{"compound": "Mg3Hf2ZrN6", "space_group": "C2/m", "system": "holes", "method": "r2SCAN + SOC", "Seebeck coefficient at 600 K and a carrier concentration of 1e+18 cm⁻³ [uV/K]": 703, "Seebeck coefficient at 600 K and a carrier concentration of 1e+19 cm⁻³ [uV/K]": 505, "Seebeck coefficient at 600 K and a carrier concentration of 1e+20 cm⁻³ [uV/K]": 313, "Seebeck coefficient at 600 K and a carrier concentration of 1e+21 cm⁻³ [uV/K]": 139}
{"compound": "CsSmO₂", "space_group": "P6₃/mmc, No. 194", "system": "holes in the valence band", "method": "HSE06", "Seebeck coefficient at 600 K and a carrier concentration of 1e+18 cm⁻³ [uV/K]": 813, "Seebeck coefficient at 600 K and a carrier concentration of 1e+19 cm⁻³ [uV/K]": 615, "Seebeck coefficient at 600 K and a carrier concentration of 1e+20 cm⁻³ [uV/K]": 420, "Seebeck coefficient at 600 K and a carrier concentration of 1e+21 cm⁻³ [uV/K]": 243}
{"compound": "SrTe2", "space_group": "I4/mcm", "system": "holes", "method": "r2SCAN + SOC", "remark": "The undoped crystal's own electrons and holes change the coefficient by 10 μV/K or more up to 10¹⁸ per cm³ at 600 K and up to 10¹⁹ at 900 K, and the second set's often at heavier doping and lower temperature too. Those values, of which some even have their sign reversed, hang on the gap, and on giving electrons and holes the same relaxation time. r2SCAN usually makes a gap too narrow. HSE06 gives these bands a gap of 0.84 eV", "Seebeck coefficient at 600 K and a carrier concentration of 1e+18 cm⁻³ [uV/K]": 239, "Seebeck coefficient at 600 K and a carrier concentration of 1e+19 cm⁻³ [uV/K]": 290, "Seebeck coefficient at 600 K and a carrier concentration of 1e+20 cm⁻³ [uV/K]": 125}
{"compound": "BaSi2", "space_group": "P4332", "system": "holes", "method": "r2SCAN + SOC", "remark": "The undoped crystal's own electrons and holes change the coefficient by 10 μV/K or more up to 10¹⁸ per cm³ at 300 K, up to 10²⁰ at 600 K and up to 10²⁰ at 900 K, and the second set's often at heavier doping and lower temperature too. Those values hang on the gap, and on giving electrons and holes the same relaxation time. r2SCAN usually makes a gap too narrow. HSE06 gives these bands a gap of 0.36 eV", "Seebeck coefficient at 600 K and a carrier concentration of 1e+18 cm⁻³ [uV/K]": 136, "Seebeck coefficient at 600 K and a carrier concentration of 1e+19 cm⁻³ [uV/K]": 159, "Seebeck coefficient at 600 K and a carrier concentration of 1e+20 cm⁻³ [uV/K]": 170, "Seebeck coefficient at 600 K and a carrier concentration of 1e+21 cm⁻³ [uV/K]": 42}
{"compound": "Sb₃SeS₃", "space_group": "P1̄, No. 2", "system": "electron transport", "method": "r2SCAN + SOC", "remark": "The undoped crystal's own electrons and holes change the coefficient by 10 μV/K or more up to 10²¹ per cm³ at 300 K, up to 10²¹ at 600 K and up to 10²¹ at 900 K, and the second set's often at heavier doping and lower temperature too. Those values, of which some even have their sign reversed, hang on the overlap, and on giving electrons and holes the same relaxation time. r2SCAN can close a real gap. HSE06 gives these bands no gap", "Seebeck coefficient at 600 K and a carrier concentration of 1e+18 cm⁻³ [uV/K]": -3, "Seebeck coefficient at 600 K and a carrier concentration of 1e+19 cm⁻³ [uV/K]": -3, "Seebeck coefficient at 600 K and a carrier concentration of 1e+20 cm⁻³ [uV/K]": -2, "Seebeck coefficient at 600 K and a carrier concentration of 1e+21 cm⁻³ [uV/K]": 1}
{"compound": "Ba₂TaO₃N", "space_group": "Cmcm, No. 63", "system": "electron transport", "method": "r2SCAN + SOC", "Seebeck coefficient at 600 K and a carrier concentration of 1e+18 cm⁻³ [uV/K]": -540, "Seebeck coefficient at 600 K and a carrier concentration of 1e+19 cm⁻³ [uV/K]": -342, "Seebeck coefficient at 600 K and a carrier concentration of 1e+20 cm⁻³ [uV/K]": -146}
{"compound": "MgTe₂O₅", "space_group": "Pbcn, No. 60", "system": "holes in the valence band", "method": "r2SCAN + SOC", "Seebeck coefficient at 600 K and a carrier concentration of 1e+18 cm⁻³ [uV/K]": 559, "Seebeck coefficient at 600 K and a carrier concentration of 1e+19 cm⁻³ [uV/K]": 362, "Seebeck coefficient at 600 K and a carrier concentration of 1e+20 cm⁻³ [uV/K]": 176, "Seebeck coefficient at 600 K and a carrier concentration of 1e+21 cm⁻³ [uV/K]": 51}
{"compound": "MgHfN₂", "space_group": "R3̄m, No. 166", "system": "electron transport", "method": "HSE06 + SOC", "Seebeck coefficient at 600 K and a carrier concentration of 1e+18 cm⁻³ [uV/K]": -576, "Seebeck coefficient at 600 K and a carrier concentration of 1e+19 cm⁻³ [uV/K]": -379, "Seebeck coefficient at 600 K and a carrier concentration of 1e+20 cm⁻³ [uV/K]": -191, "Seebeck coefficient at 600 K and a carrier concentration of 1e+21 cm⁻³ [uV/K]": -58}
{"compound": "Mg₂HfZrN₄", "space_group": "P2/m, No. 10", "system": "electron transport", "method": "r2SCAN + SOC", "Seebeck coefficient at 600 K and a carrier concentration of 1e+18 cm⁻³ [uV/K]": -583, "Seebeck coefficient at 600 K and a carrier concentration of 1e+19 cm⁻³ [uV/K]": -386, "Seebeck coefficient at 600 K and a carrier concentration of 1e+20 cm⁻³ [uV/K]": -199, "Seebeck coefficient at 600 K and a carrier concentration of 1e+21 cm⁻³ [uV/K]": -63}
{"compound": "Zn4SeS3", "space_group": "P-43m", "system": "holes", "method": "r2SCAN + SOC", "Seebeck coefficient at 600 K and a carrier concentration of 1e+18 cm⁻³ [uV/K]": 657, "Seebeck coefficient at 600 K and a carrier concentration of 1e+19 cm⁻³ [uV/K]": 460, "Seebeck coefficient at 600 K and a carrier concentration of 1e+20 cm⁻³ [uV/K]": 271, "Seebeck coefficient at 600 K and a carrier concentration of 1e+21 cm⁻³ [uV/K]": 118}
{"compound": "gamma-SeO₂", "system": "holes in the valence band", "method": "r2SCAN + SOC", "Seebeck coefficient at 600 K and a carrier concentration of 1e+18 cm⁻³ [uV/K]": 789, "Seebeck coefficient at 600 K and a carrier concentration of 1e+19 cm⁻³ [uV/K]": 590, "Seebeck coefficient at 600 K and a carrier concentration of 1e+20 cm⁻³ [uV/K]": 393, "Seebeck coefficient at 600 K and a carrier concentration of 1e+21 cm⁻³ [uV/K]": 204}
{"compound": "half-Heusler LuNiBi", "space_group": "F-43m", "system": "electrons", "method": "r2SCAN + SOC", "remark": "The undoped crystal's own electrons and holes change the coefficient by 10 μV/K or more up to 10¹⁹ per cm³ at 300 K, up to 10²⁰ at 600 K and up to 10²⁰ at 900 K, and the second set's often at heavier doping and lower temperature too. Those values hang on the gap, and on giving electrons and holes the same relaxation time. HSE06 gives these bands a gap of 0.09 eV", "Seebeck coefficient at 600 K and a carrier concentration of 1e+18 cm⁻³ [uV/K]": -13, "Seebeck coefficient at 600 K and a carrier concentration of 1e+19 cm⁻³ [uV/K]": -64, "Seebeck coefficient at 600 K and a carrier concentration of 1e+20 cm⁻³ [uV/K]": -239, "Seebeck coefficient at 600 K and a carrier concentration of 1e+21 cm⁻³ [uV/K]": -105}